DFT results

Sn3Ge7 [R3m]; GFN1-xTB (tight binding) (remark: without LO-TO splitting); highest-frequency Γ mode without LO–TO splitting 244 cm⁻¹